We ran DFT-r2SCAN on In5N2P2Sb (space group R3m, #160) and found that its cell volume per atom is 23.0 Å^3/atom.
We ran DFT-r2SCAN on NiRh2S4 (space group Fd-3m) and found that its cell volume per atom is 16.2 Å^3/atom.
When Ba2FeCu3Ga10 (space group Cm) (at 7.5 GPa) is calculated with r2SCAN+rVV10+SOC, the density of states N(E) averaged over approximately EF ± 0.4 eV is 0.337 states/eV per atom.
When WV3O8 (space group P2/m) is calculated with DFT (LDA), the magnetic moment per atom is 0.32 Bohr magnetons per atom.
When intermetallic La5ZnPb3 (space group P63/mcm, #193) ((0001) biaxial strain, ε = +1.6%) is calculated with DFT-PBEsol, the cell volume per atom is 31.3 Å^3/atom.
Experimentally, VB (Cmcm) has a band gap of 0 eV (metallic, no gap). We ran DFT-PBEsol on CrB-type VB and found that its calculated bandgap is 0.00 eV.
When Ag2In4BiSbS4 (space group C222, #21) is calculated with PBE0, the calculated bandgap is 0.56 eV.
We ran DFT-PBEsol on palladium silver antimonide (Pd2AgSb) (space group P4/mmm, #123) and found that its ΔHf is -0.25 eV atom⁻¹.
We ran MACE-MPA-0 (machine-learned potential) on rubidium rhodium oxide (Rb3RhO4) (space group I4/mmm, #139) (remark: without LO-TO splitting) and found that its highest optical phonon frequency at Γ is 676 cm-1.
When CoCuAl2 (space group P4/mmm) (on the lattice of RuCuAl2) is calculated with PET-OMat-S (machine-learned potential), the minimum optical phonon frequency ω_min at the Γ point (imaginary modes negative) is 131.2 cm-1.
We ran DFT-PBEsol on aluminum antimonide (AlSb) (space group Cm, #8) and found that its shortest interatomic distance involving Al is 2.714 Å.
We ran SevenNet-l3i5 (machine-learned potential) on intermetallic Fe3ZnCd2 (space group P4/mmm, #123) and found that its G_Hill is 39.84 GPa, its VRH-averaged elastic modulus E is 107.6 GPa, its C11 is 182.8 GPa, its C12 is 72.37 GPa, its C13 is 108.0 GPa and its C33 is 139.2 GPa.
When Cu2ZnO3 (space group P-3m1) is calculated with MACE-MPA-0 (machine-learned potential), the ΔHf is -0.80 eV atom⁻¹.
We ran DFT-HSE06 on potassium strontium beryllium fluoride (K2SrBe2F8) (space group R-3m, #166) and found that its calculated bandgap is 9.49 eV.
When gold copper bismuth oxide (Au2CuBiO4) (space group P1, #1) is calculated with DFT-PBEsol, the cell volume per atom is 15.9 Å^3/atom.
When HfS2I2 (space group P-1, #2) (lattice parameters set to HfSe2I2 values) is calculated with GLLB-SC, the calculated bandgap is 2.54 eV.
We ran DFT-r2SCAN on intermetallic BaPtCdGa2 (space group I-4m2, #119) ([110] axis strained uniaxially by -1.5%) and found that its a is 4.579 Å, its c-axis length is 10.98 Å, its density is 8.427 g/cm^3, its ⟨dNN⟩ is 2.817 Å, its shortest Ba–neighbor distance in the first coordination shell is 3.507 Å and its largest Ba–ligand distance in the first coordination shell is 3.575 Å.
We ran PBEsol+DMFT on strontium calcium iron hydride (SrCaFeH6) (space group F-43m, #216) and found that its max. long-lived d moment (PM state) is 0.040 Bohr magnetons and its largest instantaneous d-shell magnetic moment is 1.272 Bohr magnetons.
We ran LAK on SrLa2Te2F4 (space group I4/mmm, #139) and found that its calculated bandgap is 1.21 eV.
We ran r2SCAN+rVV10 on Si2Se3 (space group P-31m, #162) and found that its reflectance at 589 nm is 32.93 %, its refractive index at 589 nm is 3.605, its optical constant k at λ = 589 nm is 0.542, its refractive index at 193 nm is 1.909 and its optical constant k at λ = 193 nm is 2.490.
When strontium bismuth niobium oxide (Sr2BiNbO6) (space group C2/m, #12) is calculated with DD-RSH-CAM, the calculated direct band gap is 3.702 eV.
When NbPb2S5Se (space group P3m1, #156) is calculated with r2SCAN+rVV10, the density is 5.937 g/cm^3, the ⟨dNN⟩ is 2.624 Å, the a is 3.685 Å, the c-axis length is 17.76 Å and the Pb-site bond length averaged over the 6 nearest neighbours is 2.653 Å.
We ran r2SCAN+D3(BJ) on C16H10CdN4S4 (space group C2, #5) and found that its calculated bandgap is 2.79 eV.
We ran r2SCAN+SOC on ruthenium gallium germanide (Ru3GaGe2) (space group P63/mmc, #194) (remark: doubtful: it includes the strain energy of another functional's geometry) and found that its energy per atom referenced to the P6/mmm-ordered phase with 60% unlike pairs is 89.12 meV atom⁻¹.